{"formula": "Cs3TlPb4Br12", "sg": "Pm", "xc": "DFT-r2SCAN", "remark": "doubtful: it includes the strain energy of another functional's geometry", "energy of mixing from CsPbBr3 and TlPbBr3 in the Pnma structure [meV/atom]": 2.289}